{"formula": "V-Rh-Zn compound V₂Rh₉Zn", "sg": "P4/mmm", "xc": "r2SCAN meta-GGA", "ε′(633 nm)": -25, "imaginary permittivity ε″ at 633 nm": 58}
{"formula": "Sc-Mg-Zr-Zn compound ScMgZrZn", "sg": "P4mm", "xc": "r2SCAN meta-GGA", "V/N [Å^3/atom]": 21}
{"formula": "Zr-Ni-Bi compound Zr₂Ni₂Bi", "sg": "P4/mbm", "xc": "r2SCAN meta-GGA", "DOS at EF [per eV per atom]": 0.40}
{"formula": "Mg-Ni-Sn compound MgNi₄Sn₅", "sg": "C2/m", "xc": "r2SCAN meta-GGA", "bare intraband plasma frequency ħω_p [eV]": 4.12, "minimum Drude plasma frequency over polarization directions [eV]": 3.78, "lowest plasmon energy [eV]": 14.61, "Q_LSP (−ε′/ε″) at 633 nm": 0.30, "fraction of incident sunlight absorbed by an opaque specimen [%]": 38, "visible transmittance T_vis at a film thickness of 10 nm [%]": 25}
{"formula": "Mg14NiMnO16", "sg": "P4/mmm", "xc": "r2SCAN+U", "net spin moment [μB/atom]": 0.0}
{"formula": "HgBiSb (mercury bismuth antimonide)", "sg": "I4mm", "xc": "r2SCAN+rVV10", "hyperbolic bandwidth [eV]": 0.26, "avg. Im ε_inter for λ from 800 to 2500 nm": 20}
{"formula": "Co₂B (cobalt boride)", "sg": "Pnma", "xc": "r2SCAN meta-GGA", "distance between the nearest cobalt and boron atoms [Å]": 2.03}
{"formula": "Na2HgPdCl6", "sg": "P1", "xc": "r2SCAN+rVV10", "Hg 5d orbital occupancy per atom": 9.9, "centre of gravity of the occupied Hg 5d states with respect to the top of the valence band [eV]": -6.23, "Pd 4d orbital occupancy per atom": 8.8, "centre of gravity of the occupied Pd 4d states with respect to the top of the valence band [eV]": -1.62, "Cl 3p orbital occupancy per atom": 5.5, "centre of gravity of the occupied Cl 3p states with respect to the top of the valence band [eV]": -2.59}
{"formula": "MnCo2", "sg": "Fd-3m", "xc": "r2SCAN meta-GGA", "E_form [eV/atom]": -0.1}
{"formula": "V3Rh2Pt", "sg": "Imma", "xc": "r2SCAN meta-GGA", "N_3d(EF) of V in states/(eV·V atom)": 1.12, "N_4d(EF) of Rh in states/(eV·Rh atom)": 0.32, "N_5d(EF) of Pt in states/(eV·Pt atom)": 0.21}
{"formula": "V-Au compound VAu₄", "sg": "I4/m", "xc": "r2SCAN meta-GGA", "net spin moment [μB/atom]": 0.0, "expt.": "saturation moment per atom = 0.2 μB (0 K, approximate value, ordered alloy)"}
{"formula": "Cr-Rh-Pt compound Cr₂RhPt₉", "sg": "P4/mmm", "xc": "r2SCAN meta-GGA", "distance between the nearest chromium and platinum atoms [Å]": 2.73, "distance between nearest platinum atoms [Å]": 2.75, "distance between the nearest rhodium and platinum atoms [Å]": 2.76}
{"formula": "B₂Ba₂KNaO₆", "sg": "C2/m", "xc": "r2SCAN meta-GGA", "m*_DOS (electrons) [m0]": 0.67, "effective DOS Nc (T = 300 K) [cm⁻³]": 1.4e+19, "energy offset of the second conduction band from the first [eV]": 1.78, "hole mass [m0]": 3.8, "mdh* [m0]": 3.9, "effective density of states in the valence band at room temperature [cm⁻³]": 1.9e+20}
{"formula": "ScGaTe2", "sg": "R-3m", "xc": "r2SCAN+rVV10", "average Bader charge of Sc [e]": 1.65, "average Bader charge of Ga [e]": 0.48, "average Bader charge of Te [e]": -1.07}
{"formula": "Ca₂Ni₂Si (calcium nickel silicide)", "sg": "Fdd2", "xc": "r2SCAN meta-GGA", "Ni 3d orbital occupancy per atom": 9.1, "centroid of the occupied Ni 3d PDOS (EF = 0) [eV]": -1.94, "Si 3p orbital occupancy per atom": 3.7, "centroid of the occupied Si 3p PDOS (EF = 0) [eV]": -3.24}
{"formula": "ordered Sr₀.₅Ca₀.₅Al", "sg": "Amm2", "xc": "r2SCAN meta-GGA", "N_4d(EF) of Sr in states/(eV·Sr atom)": 0.49, "N_3d(EF) of Ca in states/(eV·Ca atom)": 0.43, "N_3p(EF) of Al in states/(eV·Al atom)": 0.71}